First-principles data

Q: What does DFT (PBEsol) give for U2BiN2 [I4/mmm] (+1.6% biaxial strain in the (001) plane)?
A: The net magnetic moment is 0.60 μB per atom.

Task: estimate the rVV10 result for S2Si [P42/nmc, tetragonal].
Answer: shear modulus (Hill average) 20.65 GPa, Young's modulus (Hill average) 52.33 GPa, elastic constant C11 172.5 GPa, elastic constant C12 -5.41 GPa and elastic constant C13 12.56 GPa

Task: estimate the SevenNet-0 (machine-learned potential) result for ordered MgSiSb0.5P0.5As [P1, triclinic].
Answer: lowest optical phonon at the zone centre (negative if imaginary) 35.31 cm⁻¹

Q: What does DFT (PBEsol) give for TaMoN [P4/nmm] (+2% uniaxial strain along [001])?
A: The density of states within about 0.2 eV of the Fermi level is 0.259 states/eV per atom, the energy relative to the unstrained cell is 6.568 meV/atom and the uniaxial stress, positive in tension is 8.631 GPa.